Simulation summary

tetragonal Mg₂O₄Ti
functional: r²SCAN
calculated density: 3.57 g/cm^3
energy relative to competing phases: 6 meV per atom
atomization energy per atom: 5.94 eV/atom
experimental value: density = 3.52 g/cm³ (tetragonal)

BiIn₃Te₂ (I4/mmm)
functional: r2SCAN+rVV10
thermal-conductivity-weighted median phonon mean free path at 300 K from r2SCAN BTE calculations: 9.0 nm
four-phonon contribution to the total scattering rate of heat-carrying phonons at 300 K (dispersion-corrected r2SCAN): 19.5 %

HgInLu (P6̄2m)
functional: r²SCAN
calculated density: 11.50 g/cm^3
energy relative to competing phases: 46 meV per atom
density of states at the Fermi level: 0.35 per eV per atom

GaNZr₂ (P6₃/mmc)
functional: r²SCAN
r2SCAN square-wire resistivity ρ (w = 8 nm, T = 300 K, any SOC correction included): 44.5 micro-ohm cm
Drude momentum relaxation time of electrons at 300 K in r2SCAN, with any spin-orbit coupling correction included: 10.2 fs
ρ_ph(77 K) from Ziman's formula (r2SCAN, with any SOC correction): 4.53 micro-ohm cm
r²SCAN intraband plasma frequency with spin-orbit coupling correction, if any: 4.04 eV
(1/ρ)(dρ/dT) of the phonon-limited resistivity at 300 K in r2SCAN with any SOC correction: 0.378 % per K
resistivity anisotropy ρ_max/ρ_min (r2SCAN, with any spin-orbit correction): 1.18

Ni₃Si (Pm3̄m)
functional: r²SCAN
λ⟨ω²⟩: 77.6 meV²
logarithmic moment ω_log of the Eliashberg spectral function at the r2SCAN level, after any spin-orbit correction: 18.9 meV

BaN₆ (P2₁/m)
functional: an independent-particle absorption spectrum (r2SCAN, shifted to HSE06's gap)
theoretical absorption onset relative to the band gap: 0.35 eV
birefringence at a wavelength of 589 nm: 0.566
RI at 589 nm: 1.90

Ge₂Os (C2/m)
functional: r²SCAN
shear modulus: 119 GPa
E-modulus: 293 GPa

Cs₂Sb₃Te₆ (C2/m)
functional: r2SCAN+rVV10
plasma frequency along the a axis: 1.75 eV
plasma frequency for light polarized along b: 1.70 eV
Drude plasma frequency for E ∥ c: 1.44 eV
plasma frequency maximized over polarization directions: 2.27 eV

WC-type HfS, (0001) face
functional: r²SCAN
E_vac − E_F: 5.02 eV

MgS₃Y₂ (P3̄m1)
functional: r²SCAN
lowest principal value of ρ_e-ph at 300 K from r2SCAN with any correction for spin-orbit interaction: 37.89 micro-ohm cm

InS₄Zr₂ (P2/m)
functional: r2SCAN+rVV10
volume per atom: 25.1 Å³/atom

CdCsS₃Sm (Cmcm)
functional: r²SCAN
formation energy per atom: -1.68 eV/atom